Compound & System & Method & Remark & Forward activation energy [eV] & Eb,rev referenced to the adsorbed products [eV] \\
\hline
amorphous SiO2 with 4.1 OH per nm² & reaction O-H* + O-SiMe2Cl* → (O)2SiMe2* + HCl (later ligand exchange; following O-H* + SiMe2Cl2 → O-SiMe2Cl* + HCl; the grafted Si is bonded to one O of the surface), 1.45 nm² cell & r2SCAN+rVV10 & this method missed its lab check on barriers; one patch of a glass that a learned potential made & 1.31 & 1.05 \\